First-principles data

Within DFT (PBE), In$_2$AlGaMg$_2$O$_8$ [Pm] is found to have a conduction-band effective mass of 0.27 mₑ.